Computed values

| formula | case | theory | remark | result |
|---|---|---|---|---|
| O_i in a-In-Ga-Zn-O (In:Ga:Zn = 2:3:1) | at a site where it rests at charge 0 as a peroxide ion, with O bonded to Ga at 1.93 Å, In at 2.18 Å, In at 2.41 Å, and O bonded to Ga at 2.04 Å, Ga at 2.25 Å, Fermi level at the conduction band minimum, against ½O2 | HSE06 | a learned potential made the glass; not checked against measurements, and a related check on crystals missed; a single hole may be bound too weakly; one site in one model | formation energy (charge -1) 0.13 eV |
| amorphous HfO2 with 6.7 OH per nm² | reaction O-H* + Hf(NMe2)4 → O-Hf(NMe2)3* + HNMe2 (Hf(NMe2)4 = tetrakis(dimethylamido)hafnium) at a full inhibitor layer of ethanol (bound by EtOH + OH* → C2H5O* + H2O; 5.9 per nm²), 1.19 nm² cell, gas at 10 Pa | transition-state theory on r2SCAN+rVV10 | not checked against measurements; a lower path may exist; from a constrained structure, not a true saddle; one patch of a glass that a learned potential made; the final products' energy is unknown; with estimated vibrations | log10 of the net rate per site in s⁻¹, ignoring competing reactions (150 °C) -45.4; log10 of the net rate per site in s⁻¹, ignoring competing reactions (250 °C) -37.7; log10 of the net rate per site in s⁻¹, ignoring competing reactions (350 °C) -32.5 |